Computed values

* θ-Al2O3 (C2/m), Hf on Al's site next to a vacancy of O, in its lowest form at each charge: HSE (remark: not checked against measurements) trace of the relaxation volume tensor for q = -1, E_F at the VBM 8.4 Å^3, relaxation volume in charge state -1 with the Fermi level at the conduction band minimum 1.1 Å^3, ∂E^f/∂ε_biax, (001) plane, tensile ε > 0, q = -1, E_F = VBM -251 meV/%, dE^f/dε under [100] uniaxial tension, charge state -1, E_F = E_V 0 meV/%
* Si(100)-(2×1), with one H on each dimer atom, reaction Si-H* + Al(OiPr)3 → Si-Al(OiPr)2* + iPrOH (ligand exchange on a hydrogen-ended surface), 1.18 nm² cell: r2SCAN+rVV10 (remark: crowded by its periodic images) saddle-point distance R(H···O) of the bond formed in the reaction 1.31 Å, saddle-point distance R(Al···Si) of the bond formed in the reaction 2.67 Å, TS bond length of the scissile Si-H bond 1.83 Å, TS bond length of the scissile Al-O bond 1.79 Å, TS imaginary frequency (lower bound) 1134 cm⁻¹
* α-cristobalite SiO2(101) slab with single (Q3) silanols at a coverage of 4.9 nm⁻², surface O atom (bonded to Si, and to Al of the adsorbate; 0.3 Å below the adsorbate-free surface's top heavy atom) beside the adsorbed product of the step O-AlEt2* → O-Al(CH2CH2)* + C2H6 (earlier: AlEt3 monomer binds at O-H and loses Et as C2H6), surface coverage 0.61 nm⁻²: r2SCAN ΔSCF on r2SCAN+rVV10 geometries (remark: its lab check passed, but had no case like this; the product may have lower forms) O 1s binding energy (referenced to the vacuum level of the adsorbate-free surface, calibrated to one measured line) 536.94 eV, O 1s CLS relative to the substrate component -1.03 eV, O 1s BE shift from the substrate line (initial-state part only) -0.89 eV, screening component of the substrate-referenced oxygen 1s binding-energy shift -0.14 eV
* Al-doped antipolar orthorhombic Pbca ZrO2 with 12.5% Al on the cation sites and 3.12% charge-compensating O vacancies on the O sites, epitaxially strained to the (111) plane of the polar phase at 0% biaxial strain, in its own lowest-energy orientation, single Zr28Al4O62 SQS: r2SCAN+rVV10 effective number of nearest neighbors of Al 5.0, mean bond distance of Al to its bonded neighbours 1.897 Å, effective number of nearest neighbors of Zr 6.6, mean bond distance of Zr to its bonded neighbours 2.140 Å, effective number of nearest neighbors of O 3.2, mean bond distance of O to its bonded neighbours 2.101 Å
* uncoated rutile-phase TiO2(110), ordered monolayer of the carboxylic acid C12H25NO2 (R-COOH → RCOO* + H*, R = 11-aminoundecyl, H* on a surface anion): optB88-vdW on rev-vdW-DF2 geometries (remark: this kind of calculation missed its lab check; sensitive to the slab's thickness; at one density or more, not every molecule is bonded to the surface; at one density or more, protons moved, so the layer isn't quite the equation's product) packing density with the lowest energy per molecule among 2.61, 3.49 and 5.23 3.49 molecules/nm²
* diffusion of the interstitial H along the coincidence interface of tetragonal MoSi2(110) with N-terminated TiN(111), 4:9 coincidence cell, rotation angle 0.1°, TiN strained by 0.9% and 0.6%: GGA-PBEsol (remark: the same calculation in r2SCAN missed its lab check; an idealized interface) migration barrier along [-111] 0.98 eV, in-plane diffusion barrier normal to [-111] 0.98 eV, migration barrier along the easiest direction, referenced to bulk 0.56 eV, migration barrier in the easiest direction minus the bulk's, plus the segregation energy -0.76 eV
* the reaction NH3* + Br* → NH2* + HBr* on Si-terminated Mo5Si3(110): harmonic transition-state theory on RPBE//rev-vdW-DF2 log10 of the forward rate constant in s⁻¹ at 200 °C, per site at unit coverages -2.4, log10 of the forward rate constant in s⁻¹ at 300 °C, per site at unit coverages 0.2, log10 of the forward rate constant in s⁻¹ at 400 °C, per site at unit coverages 2.0, log10 of the reverse rate constant in s⁻¹ at 300 °C, per site at unit coverages 8.2
* amorphous Ga-Zn oxide (Ga:Zn = 5:1), O atom (bonded to 2 Ga and 1 Zn; 3.25 Å from the defect) at interstitial H (charge -1; as a hydroxyl; nearest metals Ga at 2.3 Å, Ga at 2.4 Å, Ga at 2.4 Å, Zn at 2.7 Å and Ga at 3.1 Å): r²SCAN (remark: such values missed their lab check; a learned potential made the glass; metals trap two of the electrons; includes a lasting rearrangement of the glass) oxygen-17 quadrupolar coupling C_Q 5.47 MHz, electric field gradient asymmetry parameter 0.58